Task: estimate the HSE06 on r2SCAN geometries result for an O atom (bonded to 4 In; 3.01 Å from the defect) (the higher in coupling of 2 such) at an O vacancy with one H 2.9 Å away (charge -1; as H on metal; the missing O was bonded to 3 In and 1 Zn; the metals nearest to the vacant site are In at 1.9 Å, In at 2.1 Å, Zn at 2.2 Å, In at 2.2 Å and In at 3.6 Å) in In-Ga-Zn oxide (amorphous, 4:1:1 metal atomic ratio) (remark: such values missed their lab check; a learned potential made the glass; it may ionize in a larger cell; metals trap two of the electrons, and in HSE06 such forms are almost never as stable as charge +1; the sign means little, as η is near 1).
Answer: quadrupole coupling C_Q of ¹⁷O 1.94 MHz